DFT results

| Compound | Symmetry | System | Theory | Calculated electronic band gap [eV] |
|---|---|---|---|---|
| GaAl₃N₃P | Cm, #8 | biaxial ε_∥ = -3%, (010) plane | HISS | 2.1 |